Crystal, Symmetry, System, Functional, Remark, DOS near E_F (about ±0.2 eV) [states/eV per atom]
ThGeTe, I4/mmm, -, AM05, doubtful, 0.156
Cs2LiInI6, P4/mmm, -, PBE, doubtful, 0.227
D019 Ti3Sn, P63/mmc, at 9 GPa, WC, -, 0.968
Ta2Nb3N5, Cm, -, PBEsol, -, 0.084